First-principles data

* ReAgRbBr₆ (P-31c): r2SCAN+rVV10 mean Bader basin volume (Rb) 29.4 Å³, mean Bader basin volume (Ag) 20.5 Å³, mean Bader basin volume (Re) 15.0 Å³, mean Bader basin volume (Br) 38.1 Å³
* InNaRb₂As₂ (Ibam): r2SCAN+rVV10 mean Bader basin volume (Rb) 31.2 Å³, mean Bader basin volume (Na) 10.1 Å³, mean Bader basin volume (In) 22.3 Å³, mean Bader basin volume (As) 44.4 Å³
* LaCuZn2Al (Imm2): r²SCAN mean Bader basin volume (La) 22.5 Å³, mean Bader basin volume (Cu) 20.4 Å³, mean Bader basin volume (Zn) 19.1 Å³, mean Bader basin volume (Al) 14.1 Å³
* CrPd₂Se₂ (Ibam): r²SCAN mean Bader basin volume (Pd) 17.1 Å³, mean Bader basin volume (Cr) 10.4 Å³, mean Bader basin volume (Se) 20.3 Å³
* alpha-calcium zinc phosphate: r²SCAN mean Bader basin volume (Ca) 12.1 Å³, mean Bader basin volume (Zn) 10.6 Å³, mean Bader basin volume (P) 2.8 Å³, mean Bader basin volume (O) 15.5 Å³
* IrCrO₄ (Cmmm): r2SCAN+U mean Bader basin volume (Cr) 7.5 Å³, mean Bader basin volume (Ir) 11.4 Å³, mean Bader basin volume (O) 10.6 Å³
* Mn₂Se₃ (C2/m): r²SCAN mean Bader basin volume (Mn) 11.2 Å³, mean Bader basin volume (Se) 28.6 Å³
* GdPtP (P-6m2): r²SCAN mean Bader basin volume (Gd) 16.4 Å³, mean Bader basin volume (Pt) 22.9 Å³, mean Bader basin volume (P) 18.9 Å³
* Ga₃NiTa₂ (P6₃/mmc): r²SCAN mean Bader basin volume (Ta) 16.2 Å³, mean Bader basin volume (Ni) 13.1 Å³, mean Bader basin volume (Ga) 13.6 Å³
* Pt₃TiLa₂Ge₄ (P-4m2): r²SCAN mean Bader basin volume (La) 21.3 Å³, mean Bader basin volume (Ti) 11.9 Å³, mean Bader basin volume (Pt) 24.0 Å³, mean Bader basin volume (Ge) 17.7 Å³
* GaCu₃Y₂ (Fmmm): r²SCAN mean Bader basin volume (Y) 15.9 Å³, mean Bader basin volume (Cu) 19.8 Å³, mean Bader basin volume (Ga) 22.4 Å³
* In₄Rh₂Ru (I4/mmm): r²SCAN mean Bader basin volume (Ru) 19.3 Å³, mean Bader basin volume (Rh) 19.3 Å³, mean Bader basin volume (In) 17.7 Å³